With PET-OMat-S (machine-learned potential), we obtain for Y3Sc3InN7 in R3m, no. 160 (biaxial ε∥ = -1.5%, (0001) plane) a volume of 12.8 Å³ per atom.
With revPBE, we obtain for Fe2SeTe in P-6m2 (remark: doubtful) a volume of 18.1 Å³ per atom.
Calculations on TiWCo6 in P4/mmm, no. 123 (biaxial ε∥ = +1.5%, (001) plane) with PBE yield a volume of 11.6 Å³ per atom.
With r2SCAN, we obtain for Sc2InGaS6 in R3, no. 146 (remark: doubtful) an electron effective mass m* of 0.55 mₑ.
Calculations on HfTiVN3 in I4mm, no. 107 (biaxial ε∥ = -0.5%, (001) plane) with PBEsol yield a lattice strain Δd/d0 of the (001) planes of 0.249 %.
Calculations on CoNiGeSi in Pm, no. 6 (-2.4% strain applied along the [100] axis) with PBEsol yield a volume of 12.3 Å³ per atom.
Calculations on Mo with PBEsol yield a DOS near EF (about ±0.2 eV) of 0.621 states/eV per atom, a mean magnitude of the group velocity on the Fermi surface of 7.984 10⁵ m/s, a G_Hill of 124.9 GPa, a Young's modulus (Voigt–Reuss–Hill average) of 326.3 GPa, an elastic stiffness coefficient c11 of 494.4 GPa and an elastic stiffness coefficient c12 of 174.4 GPa. As measured, Mo (Im-3m) has a shear modulus of 123 GPa (isotropic-solid value), a Young's modulus of 324 GPa (wire), a C11 of 460 GPa (bcc, single crystal, 298 K) and a C12 of 176 GPa (single crystal, 293 K, ultrasonic).
Calculations on ZnGeCrO4 in Pnma, no. 62 with r2SCAN yield a maximum spin magnetic moment on a single atom of 3.710 μ_B.